Computed values

DMA on clean Ir(111), coverage 0.98 per nm², intact by vdW-DF2 → shortest bond from adsorbate N to surface Ir 2.30 Å